Computed values

formula & symmetry & case & lab value & theory & remark & E$_{form}$ [eV per atom] \\
\hline
Mo2CrRuN4 & P3m1 & P3m1 order with 4% unlike pairs & - & PET-OMat-S (machine-learned potential) & - & -0.24 \\
Hf$_{4}$MoGa & P4/mcc, no. 124 & - & - & SevenNet-0 (machine-learned potential) & - & -0.25 \\
Cs2BaCdAs2 & I4mm & - & - & SevenNet-0 (machine-learned potential) & doubtful: it relaxed to a cell whose proportions differ from the given one's by over 8% & -0.58 \\
C$_{14}$H$_{14}$N$_{4}$Se$_{6}$ & P$\bar{1}$, no. 2 & - & - & r2SCAN+D3(BJ) & - & 0.04 \\
NbW$_{2}$Al & I4$_{1}$/amd, no. 141 & - & - & TM & doubtful: it includes the strain energy of another functional's geometry & 0.13 \\
Mo$_{2}$FeTe$_{4}$ & P$\bar{1}$, no. 2 & - & - & r2SCAN+rVV10 & doubtful: it includes the strain energy of another functional's geometry & -0.19 \\
KCu3S2 & R-3m & - & - & LDA & doubtful: it includes the strain energy of another functional's geometry & -0.39 \\
Sn$_{3}$Pb$_{2}$Si$_{3}$ & P3m1, no. 156 & - & - & MACE-MPA-0 (machine-learned potential) & - & 0.26 \\
CuAgGa$_{2}$S$_{3}$Te & Cm, no. 8 & - & - & rMS-RPBEl & doubtful: it includes the strain energy of another functional's geometry & -0.34 \\
WHf$_{4}$C$_{5}$ & R3m, no. 160 & - & - & PBEsol & - & -0.18 \\
BaPdAuGa & R3m, no. 160 & - & - & LDA & doubtful: it includes the strain energy of another functional's geometry & -0.61 \\
Cd3SSe2 & P3m1 & - & - & r²SCAN & - & -0.76 \\
In$_{3}$GaSb$_{4}$ & I$\bar{4}$2m, no. 121 & - & - & PET-MAD-S 1.6 (machine-learned potential) & - & -0.23 \\
Y$_{8}$Se$_{3}$ & R$\bar{3}$m, no. 166 & - & - & PBEsol & - & -0.94 \\
Fe$_{2}$Co$_{2}$Ni$_{3}$ & Cmmm, no. 65 & - & - & SevenNet-0 (machine-learned potential) & - & 0.06 \\
BaSrIn$_{4}$O$_{8}$ & P1, no. 1 & - & - & r²SCAN & doubtful: it includes the strain energy of another functional's geometry & -2.10 \\
Ge2Se5 & C2/m & - & - & PET-OMat-S (machine-learned potential) & - & -0.07 \\
CrBrI2 & Cmcm & - & - & optPBE-vdW & not the ground state & -0.85 \\
CuAlTiSe4 & I-4 & - & - & optB88-vdW & - & -0.80 \\
HfCuGe & P6$_{3}$/mmc, no. 194 & - & - & HSE06 & - & -0.50 \\
Hf$_{5}$SnN$_{8}$ & F$\bar{4}$3m, no. 216 & - & - & HSE06 & - & -1.40 \\
RePd5Pb & P4/mmm & - & - & r²SCAN & - & 0.07 \\
CdLa$_{2}$MnO$_{6}$ & R3, no. 146 & R3 site ordering, fraction of unlike pairs = 43% & - & r2SCAN+rVV10 & doubtful: it includes the strain energy of another functional's geometry & -2.76 \\
Cs$_{2}$CaSnO$_{4}$ & P$\bar{1}$, no. 2 & ordered P$\bar{1}$ structure & - & SevenNet-l3i5 (machine-learned potential) & - & -1.79 \\
MnFeSe2 & P-4m2 & - & - & LDA & doubtful & -0.32 \\
K4Mg2SnSi & Amm2 & - & - & mBEEF & - & -0.09 \\
TlLiIrCl$_{6}$ & P312, no. 149 & - & - & r²SCAN & - & -1.07 \\
WZnGa2 & I-4m2 & - & - & r²SCAN & - & 0.03 \\
BS & P63mc & - & - & BEEF-vdW & - & 0.51 \\
Fe$_{2}$TiO$_{4}$ & Fd$\bar{3}$m, no. 227 & - & formation enthalpy = -1493.8 kJ/mol (ulvöspinel, 298.15 K) & PBEsol & - & -1.90 \\
Cu$_{2}$Cd$_{2}$PSb & R3m, no. 160 & - & - & LDA & doubtful: it includes the strain energy of another functional's geometry & 0.17 \\
WCo3Si5 & I-4m2 & - & - & SCAN+rVV10 & - & -0.35 \\